Calculated properties

| compound | space group | theory | result |
|---|---|---|---|
| Y4InC2Bi | #187 | DFT-r2SCAN | stiffness matrix element C11 147 GPa; stiffness matrix element C12 52.7 GPa; stiffness matrix element C13 39.5 GPa; stiffness matrix element C33 156 GPa; stiffness matrix element C44 42.5 GPa |
| ordered W0.25Mo0.75TeSe | #156 | r2SCAN+rVV10 | stiffness matrix element C11 160 GPa; stiffness matrix element C12 35.8 GPa; stiffness matrix element C13 11.6 GPa; stiffness matrix element C33 47.0 GPa; stiffness matrix element C44 16.8 GPa; stiffness matrix element C14 0.0 GPa |
| PdPS4 | P-1 | r2SCAN+rVV10 | stiffness matrix element C11 16.0 GPa; stiffness matrix element C12 12.8 GPa; stiffness matrix element C13 11.3 GPa; stiffness matrix element C22 31.1 GPa; stiffness matrix element C23 15.2 GPa; stiffness matrix element C33 22.2 GPa |
| Ca3Ag2In | Cmmm | DFT-r2SCAN | stiffness matrix element C44 22.7 GPa; stiffness matrix element C55 25.9 GPa; stiffness matrix element C66 11.0 GPa |
| orthorhombic CaZrO3 | - | DFT-r2SCAN | stiffness matrix element C44 84.7 GPa; stiffness matrix element C55 97.9 GPa; stiffness matrix element C66 96.2 GPa |
| La6BiTe5 | #12 | r2SCAN+rVV10 | stiffness matrix element C11 94.7 GPa; stiffness matrix element C12 32.5 GPa; stiffness matrix element C13 50.4 GPa; stiffness matrix element C22 95.2 GPa; stiffness matrix element C23 51.2 GPa; stiffness matrix element C33 76.1 GPa |
| ordered AgInTe1.5Se0.5 | #5 | r2SCAN+rVV10 | stiffness matrix element C46 -0.4 GPa |
| Mg2HfO4 | #12 | DFT-r2SCAN | stiffness matrix element C44 76.4 GPa; stiffness matrix element C55 88.1 GPa; stiffness matrix element C66 53.2 GPa; stiffness matrix element C15 11.4 GPa; stiffness matrix element C25 1.5 GPa; stiffness matrix element C35 18.3 GPa |